Task: estimate the r2SCAN meta-GGA result for the HfC/GaN (000-1) interface.
Answer: γ_int 0.08 J m⁻²